Calculated properties

According to DFT (PBEsol), Cu2Sb-type MnAlGe (No. 129) has a near-Fermi-level density of states (DOS, window half-width ≈ 0.4 eV) of 0.550 states/eV per atom, a spin polarization ratio near the Fermi energy of -40.10 % and a largest local spin magnetic moment μ_spin of 1.754 Bohr magnetons. Experimentally, MnAlGe (P4/nmm) has an ordered moment of 1.7 μB (Cu2Sb type, for Mn, M(I) site).
At the DFT (PBEsol) level, the (110) facet of schreibersite (Fe2NiP) (12.5 Å film) shows a near-Fermi-level density of states (DOS, window half-width ≈ 0.2 eV) of 0.805 states/eV per atom, a spin polarization ratio near the Fermi energy of -25.23 % and a largest local spin magnetic moment μ_spin of 2.356 Bohr magnetons.